DFT results

crystal  space group  functional  remark  result
triclinic TlHSe  P-1, No. 2  r2SCAN+D3(BJ)+SOC  -  hole effective mass (harmonic mean over directions) 1.218 m0
monoclinic PoTe₃Se₈  C2, No. 5  HSE06+D3(BJ)  -  hole effective mass (harmonic mean over directions) 0.227 m0; highest phonon frequency at q = 0 for the cell used in the calculation 220.5 cm-1; alloy formation enthalpy from the C2 parent compounds TeSe₂ and PoSe₂ 3.591 meV atom⁻¹
trigonal InCdBiCl₆  P312, No. 149  EV93  -  hole effective mass (harmonic mean over directions) 0.964 m0
monoclinic CsHBrI  Pm, No. 6  MVS  doubtful  hole effective mass (harmonic mean over directions) 1.322 m0
trigonal InAl₂P₂As  P3m1, No. 156  MVS  -  hole effective mass (harmonic mean over directions) 0.339 m0
tetragonal ordered Cs₀.₅Rb₁.₅Te  P-4m2, No. 115  PBEsol  -  hole effective mass (harmonic mean over directions) 1.899 m0; VRH shear modulus G 5.15 GPa; aggregate Young's modulus Y (VRH) 13.56 GPa; elastic stiffness constant C11 19.10 GPa; elastic stiffness constant C12 9.51 GPa
Rb3KSe2  P-4m2  PBEsol+D3  -  hole effective mass (harmonic mean over directions) 2.250 m0
rhombohedral NaRhS₂  R-3m, No. 166  r2SCAN  -  hole effective mass (harmonic mean over directions) 1.412 m0